F-terminated Si(100)-(2×1), one F per dimer atom, etch step (*Si)SiF3 → *SiF + SiF2(g) (SiF2 leaving; once the site has reacted with 2 F2; Ge in place of one of the site's Si neighbours), 1.18 nm^2 surface supercell | rev-vdW-DF2//r2SCAN+rVV10 (remark: r2SCAN+rVV10 missed its lab check on desorption) | reaction energy including product desorption: 2.15 eV | product desorption energy: 0.26 eV
SiO2(101) surface (α-cristobalite) bearing 4.9 OH/nm² as single silanols, reaction O-Hf(OMe)3* + H2S → O-Hf(OMe)2(SH)* + MeOH (co-reactant's ligand exchange; following O-H* + Hf(OMe)4 → O-Hf(OMe)3* + MeOH; the grafted Hf is bonded to one O and one OH of the surface), periodic surface cell, 1.63 nm² | r2SCAN+rVV10 (remark: this method missed its lab check on barriers) | forward reaction barrier from the adsorbed state: 0.21 eV | energy of the transition state above the separated reactants: -0.27 eV | energy barrier of the reverse surface reaction, from adsorbed products: 0.32 eV | effective energy barrier including the desorption step (largest climb from any state to any later state): 0.89 eV
the reaction HCOOH* → HCO* + OH* on Mo(110) precovered with 7.1 F per nm², 1.12 nm² cell | r2SCAN+rVV10//rev-vdW-DF2 (remark: the same calculation in rev-vdW-DF2 missed its lab check on clean surfaces' barriers; the barrier may be too high, as the path starts above the reactants' lowest state; the layer rearranges into a higher form than its reference, and a lower one may exist; any barrier to entering the layer is left out) | apparent activation barrier, referenced to the gas-phase reactant: -1.28 eV
H_i near the a-HfO2/1L-MoS2 interface, 0.3 Å into the monolayer MoS2 from interface 1, bonded to 1 O at charge +1, bonded to 1 Hf at charge -1 | HSE06+D3(BJ) (remark: one site in one model; one charge is only metastable; its depth differs with its charge; this method missed its lab check) | (+1/-1) charge transition level above the VBM of monolayer MoS2: 2.73 eV | transition level below conduction band of monolayer MoS2 (+1/-1): -0.61 eV | (+1/-1) charge transition level above the VBM of amorphous HfO2: 3.55 eV | trap level (+1/-1) below E_C of a-HfO2: 2.00 eV